Computed values

* bronze-phase TiO2, (001) facet, 12.5 Å thick film: DFT (PBE) calculated minimum direct energy gap 2.845 eV [measured: bulk TiO2 (anatase, I41/amd): smallest direct gap = 3.5 eV]
* vacancy-ordered double perovskite PbCs2Cl6, (111) facet, 18.8 Å thick film: RPBE+D3(BJ) ionisation energy 6.9 eV